compound & theory & remark & result \\
\hline
melt-quenched amorphous scandium tantalum oxide (Ta/(Sc+Ta) = 0.5) & r2SCAN+rVV10 & a learned potential made the glass; this method failed its lab check; its conductivities tend to be low & Allen-Feldman thermal conductivity (600 K) 1.07 W/(m K) \\
melt-quenched amorphous Ge–As–Se (42 at.% Ge, 24 at.% As and 34 at.% Se) & r2SCAN+rVV10 & a learned potential made the glass; this method failed its lab check; its conductivities tend to be low & Allen-Feldman thermal conductivity (600 K) 0.214 W/(m K) \\
melt-quenched amorphous titanium niobium aluminum lanthanum oxide (Nb/(Ti+Nb+Al+La) = 0.19, Al/(Ti+Nb+Al+La) = 0.14, La/(Ti+Nb+Al+La) = 0.09) & r2SCAN+rVV10 & a learned potential made the glass; this method failed its lab check; its conductivities tend to be low & Allen-Feldman thermal conductivity (600 K) 1.27 W/(m K) \\
melt-quenched amorphous AlHfON (35.1 at.% Al, 8.8 at.% Hf, 28.1 at.% O and 28.1 at.% N) & r2SCAN+rVV10 & a learned potential made the glass; this method failed its lab check; its conductivities tend to be low & Allen-Feldman thermal conductivity (600 K) 1.31 W/(m K) \\
melt-quenched amorphous Ge–Te–Se (5 at.% Ge, 80 at.% Te and 15 at.% Se) & r2SCAN+rVV10 & a learned potential made the glass; this method failed its lab check; its conductivities tend to be low & Allen-Feldman thermal conductivity (600 K) 0.137 W/(m K) \\
melt-quenched amorphous As–Te–Se (13 at.% As, 63 at.% Te and 24 at.% Se) & r2SCAN+rVV10 & a learned potential made the glass; this method failed its lab check; its conductivities tend to be low & Allen-Feldman thermal conductivity (100 K) 0.129 W/(m K); Allen-Feldman thermal conductivity (150 K) 0.133 W/(m K); Allen-Feldman thermal conductivity (200 K) 0.135 W/(m K); Allen-Feldman thermal conductivity (250 K) 0.136 W/(m K); Allen-Feldman thermal conductivity (400 K) 0.137 W/(m K); Allen-Feldman thermal conductivity (500 K) 0.137 W/(m K) \\
melt-quenched amorphous zirconium hafnium lanthanum oxide (Hf/(Zr+Hf+La) = 0.42, La/(Zr+Hf+La) = 0.08) & r2SCAN+rVV10 & a learned potential made the glass; this method failed its lab check; its conductivities tend to be low & Allen-Feldman thermal conductivity (600 K) 1.06 W/(m K) \\
melt-quenched amorphous SiMgON (35.7 at.% Si, 2.7 at.% Mg, 37 at.% O and 24.7 at.% N) & r2SCAN+rVV10 & a learned potential made the glass; this method failed its lab check; its conductivities tend to be low & Allen-Feldman thermal conductivity (100 K) 0.447 W/(m K); Allen-Feldman thermal conductivity (150 K) 0.674 W/(m K); Allen-Feldman thermal conductivity (200 K) 0.839 W/(m K); Allen-Feldman thermal conductivity (250 K) 0.962 W/(m K); Allen-Feldman thermal conductivity (400 K) 1.18 W/(m K); Allen-Feldman thermal conductivity (500 K) 1.26 W/(m K) \\
melt-quenched amorphous SiAlON (33.9 at.% Si, 8.5 at.% Al, 11.5 at.% O and 46.1 at.% N) & r2SCAN+rVV10 & a learned potential made the glass; this method failed its lab check; its conductivities tend to be low & Allen-Feldman thermal conductivity (600 K) 1.71 W/(m K) \\
amorphous Ge34Te37Se29 & r2SCAN+rVV10 & a learned potential made the glass; this method failed its lab check; its conductivities tend to be low & Allen-Feldman thermal conductivity (600 K) 0.143 W/(m K) \\
amorphous As47Se53 & r2SCAN+rVV10 & a learned potential made the glass; this method failed its lab check; its conductivities tend to be low & Allen-Feldman thermal conductivity (600 K) 0.152 W/(m K) \\
melt-quenched amorphous IZO (In:Zn = 67:33) & r2SCAN+rVV10 & a learned potential made the glass; this method failed its lab check; its conductivities tend to be low & Allen-Feldman thermal conductivity (600 K) 0.861 W/(m K) \\
amorphous Sn75Ga13Zn12 oxide & r2SCAN+rVV10 & a learned potential made the glass; this method failed its lab check; its conductivities tend to be low & Allen-Feldman thermal conductivity (600 K) 0.934 W/(m K) \\
melt-quenched amorphous Sb–Se (36 at.% Sb and 64 at.% Se) & r2SCAN+rVV10 & a learned potential made the glass; this method failed its lab check; its conductivities tend to be low & Allen-Feldman thermal conductivity (600 K) 0.168 W/(m K) \\
melt-quenched amorphous Ge–Te–Se–S (27 at.% Ge, 36 at.% Te, 27 at.% Se and 10 at.% S) & r2SCAN+rVV10 & a learned potential made the glass; this method failed its lab check; its conductivities tend to be low & Allen-Feldman thermal conductivity (100 K) 0.125 W/(m K); Allen-Feldman thermal conductivity (150 K) 0.130 W/(m K); Allen-Feldman thermal conductivity (200 K) 0.133 W/(m K); Allen-Feldman thermal conductivity (250 K) 0.134 W/(m K); Allen-Feldman thermal conductivity (400 K) 0.136 W/(m K); Allen-Feldman thermal conductivity (500 K) 0.136 W/(m K) \\
melt-quenched amorphous Ge–Sb–Se (15 at.% Ge, 34 at.% Sb and 51 at.% Se) & r2SCAN+rVV10 & a learned potential made the glass; this method failed its lab check; its conductivities tend to be low & Allen-Feldman thermal conductivity (600 K) 0.157 W/(m K) \\
melt-quenched amorphous tantalum aluminum hafnium silicon oxide (Al/(Ta+Al+Hf+Si) = 0.36, Hf/(Ta+Al+Hf+Si) = 0.13, Si/(Ta+Al+Hf+Si) = 0.07) & r2SCAN+rVV10 & a learned potential made the glass; this method failed its lab check; its conductivities tend to be low & Allen-Feldman thermal conductivity (100 K) 0.351 W/(m K); Allen-Feldman thermal conductivity (150 K) 0.486 W/(m K); Allen-Feldman thermal conductivity (200 K) 0.585 W/(m K); Allen-Feldman thermal conductivity (250 K) 0.660 W/(m K); Allen-Feldman thermal conductivity (400 K) 0.790 W/(m K); Allen-Feldman thermal conductivity (500 K) 0.834 W/(m K) \\
melt-quenched amorphous indium tin magnesium oxide (Sn/(In+Sn+Mg) = 0.35, Mg/(In+Sn+Mg) = 0.3) & r2SCAN+rVV10 & a learned potential made the glass; this method failed its lab check; its conductivities tend to be low & Allen-Feldman thermal conductivity (100 K) 0.423 W/(m K); Allen-Feldman thermal conductivity (150 K) 0.579 W/(m K); Allen-Feldman thermal conductivity (200 K) 0.690 W/(m K); Allen-Feldman thermal conductivity (250 K) 0.767 W/(m K); Allen-Feldman thermal conductivity (400 K) 0.885 W/(m K); Allen-Feldman thermal conductivity (500 K) 0.920 W/(m K) \\
melt-quenched amorphous tin zinc aluminum oxide (Zn/(Sn+Zn+Al) = 0.2, Al/(Sn+Zn+Al) = 0.17) & r2SCAN+rVV10 & a learned potential made the glass; this method failed its lab check; its conductivities tend to be low & Allen-Feldman thermal conductivity (100 K) 0.431 W/(m K); Allen-Feldman thermal conductivity (150 K) 0.582 W/(m K); Allen-Feldman thermal conductivity (200 K) 0.690 W/(m K); Allen-Feldman thermal conductivity (250 K) 0.766 W/(m K); Allen-Feldman thermal conductivity (400 K) 0.889 W/(m K); Allen-Feldman thermal conductivity (500 K) 0.927 W/(m K) \\
melt-quenched amorphous zirconium silicon oxide (Zr0.59Si0.41O2) & r2SCAN+rVV10 & a learned potential made the glass; this method failed its lab check; its conductivities tend to be low & Allen-Feldman thermal conductivity (100 K) 0.410 W/(m K); Allen-Feldman thermal conductivity (150 K) 0.566 W/(m K); Allen-Feldman thermal conductivity (200 K) 0.676 W/(m K); Allen-Feldman thermal conductivity (250 K) 0.754 W/(m K); Allen-Feldman thermal conductivity (400 K) 0.887 W/(m K); Allen-Feldman thermal conductivity (500 K) 0.932 W/(m K) \\
melt-quenched amorphous HfZrYON (15.6 at.% Hf, 12.4 at.% Zr, 7.4 at.% Y, 59.4 at.% O and 5.2 at.% N) & r2SCAN+rVV10 & a learned potential made the glass; this method failed its lab check; its conductivities tend to be low & Allen-Feldman thermal conductivity (600 K) 1.03 W/(m K) \\
melt-quenched amorphous ZrAlHfON (18.4 at.% Zr, 11.9 at.% Al, 8 at.% Hf, 43.8 at.% O and 17.9 at.% N) & r2SCAN+rVV10 & a learned potential made the glass; this method failed its lab check; its conductivities tend to be low & Allen-Feldman thermal conductivity (600 K) 1.14 W/(m K) \\
amorphous Hf57W38La5 oxide & r2SCAN+rVV10 & a learned potential made the glass; this method failed its lab check; its conductivities tend to be low & Allen-Feldman thermal conductivity (100 K) 0.317 W/(m K); Allen-Feldman thermal conductivity (150 K) 0.414 W/(m K); Allen-Feldman thermal conductivity (200 K) 0.485 W/(m K); Allen-Feldman thermal conductivity (250 K) 0.539 W/(m K); Allen-Feldman thermal conductivity (400 K) 0.633 W/(m K); Allen-Feldman thermal conductivity (500 K) 0.665 W/(m K) \\
melt-quenched amorphous zirconium silicon oxide (Zr0.61Si0.39O2) & r2SCAN+rVV10 & a learned potential made the glass; this method failed its lab check; its conductivities tend to be low & Allen-Feldman thermal conductivity (100 K) 0.425 W/(m K); Allen-Feldman thermal conductivity (150 K) 0.589 W/(m K); Allen-Feldman thermal conductivity (200 K) 0.705 W/(m K); Allen-Feldman thermal conductivity (250 K) 0.787 W/(m K); Allen-Feldman thermal conductivity (400 K) 0.927 W/(m K); Allen-Feldman thermal conductivity (500 K) 0.973 W/(m K) \\
melt-quenched amorphous tantalum gallium zinc oxide (Ga/(Ta+Ga+Zn) = 0.26, Zn/(Ta+Ga+Zn) = 0.22) & r2SCAN+rVV10 & a learned potential made the glass; this method failed its lab check; its conductivities tend to be low & Allen-Feldman thermal conductivity (100 K) 0.387 W/(m K); Allen-Feldman thermal conductivity (150 K) 0.516 W/(m K); Allen-Feldman thermal conductivity (200 K) 0.608 W/(m K); Allen-Feldman thermal conductivity (250 K) 0.676 W/(m K); Allen-Feldman thermal conductivity (400 K) 0.791 W/(m K); Allen-Feldman thermal conductivity (500 K) 0.829 W/(m K) \\
melt-quenched amorphous Si–Te–S (5 at.% Si, 50 at.% Te and 45 at.% S) & r2SCAN+rVV10 & a learned potential made the glass; this method failed its lab check; its conductivities tend to be low & Allen-Feldman thermal conductivity (100 K) 0.131 W/(m K); Allen-Feldman thermal conductivity (150 K) 0.137 W/(m K); Allen-Feldman thermal conductivity (200 K) 0.140 W/(m K); Allen-Feldman thermal conductivity (250 K) 0.141 W/(m K); Allen-Feldman thermal conductivity (400 K) 0.143 W/(m K); Allen-Feldman thermal conductivity (500 K) 0.143 W/(m K) \\
melt-quenched amorphous aluminum titanium oxide (Ti/(Al+Ti) = 0.14) & r2SCAN+rVV10 & a learned potential made the glass; this method failed its lab check; its conductivities tend to be low & Allen-Feldman thermal conductivity (600 K) 1.88 W/(m K) \\
amorphous B51N35C14 at 2.341 g/cm³ & r2SCAN+rVV10 & a learned potential made the glass; this method failed its lab check; its conductivities tend to be low & Allen-Feldman thermal conductivity (600 K) 2.51 W/(m K) \\
melt-quenched amorphous Ge–Se–S (28 at.% Ge, 49 at.% Se and 23 at.% S) & r2SCAN+rVV10 & a learned potential made the glass; this method failed its lab check; its conductivities tend to be low & Allen-Feldman thermal conductivity (600 K) 0.147 W/(m K) \\
melt-quenched amorphous ITO (In:Sn = 58:42) & r2SCAN+rVV10 & a learned potential made the glass; this method failed its lab check; its conductivities tend to be low & Allen-Feldman thermal conductivity (100 K) 0.436 W/(m K); Allen-Feldman thermal conductivity (150 K) 0.577 W/(m K); Allen-Feldman thermal conductivity (200 K) 0.676 W/(m K); Allen-Feldman thermal conductivity (250 K) 0.745 W/(m K); Allen-Feldman thermal conductivity (400 K) 0.851 W/(m K); Allen-Feldman thermal conductivity (500 K) 0.882 W/(m K) \\
melt-quenched amorphous Sn–As–Sb–Se (8 at.% Sn, 18 at.% As, 11 at.% Sb and 63 at.% Se) & r2SCAN+rVV10 & a learned potential made the glass; this method failed its lab check; its conductivities tend to be low & Allen-Feldman thermal conductivity (600 K) 0.155 W/(m K) \\
melt-quenched amorphous InGaZnO (atomic ratio In:Ga:Zn:O = 14.3:14.3:14.3:57.1) & r2SCAN+rVV10 & a learned potential made the glass; this method failed its lab check; its conductivities tend to be low & Allen-Feldman thermal conductivity (600 K) 0.876 W/(m K) \\